Calculated properties

At the revTPSS level, W$_4$Tc intermetallic (I4/m, #87) shows a modulus of rigidity (G) of 157 GPa and a modulus of elasticity in tension of 407 GPa.